First-principles data

Compound	Symmetry	Theory	Remark	ρ₀λ product along a (constant mean free path approximation) [×10⁻¹⁶ Ω m²]	Product of bulk resistivity and electron mean free path for current along b, with constant mean free path [×10⁻¹⁶ Ω m²]	c-axis ρ₀λ figure of merit in the constant-mean-free-path approximation [×10⁻¹⁶ Ω m²]	ρλ averaged over directions at constant λ [×10⁻¹⁶ Ω m²]
ScPtGa	Pnma	LAK	not checked against measurements	9.78	13.8	22.9	13.7